Computed values

Within PBE0-D3(BJ), gaseous Pt(mmp)2 (mmp: 1-methoxy-2-methyl-2-propoxo) is found to have a shortest center-to-ligand Pt-O distance of 1.997 Å, a max. Pt-O bond length (central atom to ligand) of 2.017 Å, an IAO net atomic charge on the central platinum atom of 0.77 e and a q(Pt) of the central atom from Bader analysis of 0.90 e.
gaseous Pt(OAc)2⁺ (doublet, cation of: bis(acetato)platinum) was studied in ωB97X-D3(BJ), where its shortest central atom–ligand distance d(Pt–O) equals 1.956 Å, its longest Pt–O distance from the central atom to a ligand equals 2.014 Å, its minimum bond angle θ(O–Pt–O) equals 65 degrees and its largest O–Pt–O bond angle equals 180 degrees.